Calculations on Tb<sub>4</sub>Hf<sub>3</sub>O<sub>12</sub> (terbium hafnium oxide) (P-1, no. 2) (temperature: 300) with Boltzmann equation in the hybrid HSE06 yield a directionally averaged HSE06 κ<sub>L</sub> at 300 K of 2.79 W/m-K, a lowest directional lattice thermal conductivity at 300 K from the Boltzmann transport equation with HSE06 of 2.34 W/m-K, a lattice thermal conductivity anisotropy ratio κ<sub>max</sub>/κ<sub>min</sub> at 300 K (BTE, HSE06) of 1.40, a mean fractional phonon linewidth ⟨Γ/ω⟩ at T = 300 K from HSE06 of 2.9 % and a ratio of coherences' conductivity κ<sub>C</sub> to total lattice thermal conductivity at 300 K (Boltzmann equation, HSE06) of 23.00 %.